First-principles data

r2SCAN predicts that titanium(II) chloride (TiCl2) (Fm-3m, cubic) has a largest spin moment on one atom of 1.676 μB.
PBE predicts that potassium vanadium trifluoride (KVF3) (Pm-3m, cubic) (on the lattice of KMgF3) has a largest spin moment on one atom of 2.167 μB.
PBEsol predicts that L12 Ni3Ge (Pm-3m, cubic) (on the lattice of Ni3Si) has a largest spin moment on one atom of 0.000 μB.
PBEsol gives TiF2 (Fm-3m) (remark: doubtful) a largest spin moment on one atom of 1.685 μB.
SCAN gives TiNiGe (F-43m) (on the lattice of TiNiSn) a largest spin moment on one atom of 0.000 μB.
SCAN predicts that HfNiGe (F-43m) (on the lattice of HfNiSn) has a largest spin moment on one atom of 0.000 μB.
PBE predicts that TiAgCuW (P4mm, tetragonal) (remark: doubtful) has a largest spin moment on one atom of 0.229 μB.
HSE06 gives Hf3VN4 (Pm-3m, cubic) (remark: not the ground state) a largest spin moment on one atom of 2.032 μB.